DFT results

crystal  symmetry  theory  remark  highest phonon wavenumber at q = 0 (without LO–TO splitting) [cm⁻¹]
KAs4O6I  P6/mmm  r²SCAN+rVV10  without LO-TO splitting  792
CsH<sub>3</sub>Li<sub>2</sub>O<sub>3</sub>  P2<sub>1</sub>/m  r2SCAN  without LO-TO splitting  3821
cesium calcium magnesium fluoride (Cs<sub>4</sub>CaMg<sub>3</sub>F<sub>12</sub>)  R-3m  r2SCAN  without LO-TO splitting  547
RaAgCoF6  F-43m  r²SCAN+U  without LO-TO splitting  580
rubidium beryllium fluoride (RbBe<sub>2</sub>F<sub>5</sub>)  C2  r2SCAN  without LO-TO splitting  968
Ba2AcN2I  Pc  r2SCAN  without LO-TO splitting  430
Li2GaAlSi2  P-4m2  HSE06  without LO-TO splitting  411
lithium zinc indium sulfide (LiZnInS<sub>2</sub>)  R3m  r2SCAN  without LO-TO splitting  307